B3LYP-D4/C-PCM run on second transition state in the aqueous cleavage of the Ge-N bond of GeF3-NHGe(OH)3 (a cluster model of the oxidised surface of a nitride of Ge) by F⁻, 3 further explicit waters, etchant at 1 mol/L, associative path; at this point: Ge-O forms finished: length of the Ge–N bond to the leaving group = 1.825 Å, magnitude of the imaginary vibrational frequency = 89 1/cm, bond-forming Ge–O distance = 2.957 Å, angle between the incoming and leaving groups at the reaction center = 79 degrees
r2SCAN+rVV10 run on hydroxylated (101) face of α-cristobalite (SiO2) bearing 4.9 Q³ silanols per nm², etch step (*O)3SiCl + HCl(g) + H2O(g) → (*O)2SiCl2 + *OH + H2O(g) (HCl breaking the Si-O back bond, with H2O as the proton's relay), in-plane cell area of 1.63 nm² (remark: this method missed its lab check on barriers; a higher saddle may lie on the way; a lower path may exist) finished: ΔE_TS vs. isolated reactants = 0.82 eV, ΔE‡_rev (adsorbed products → TS) = 0.35 eV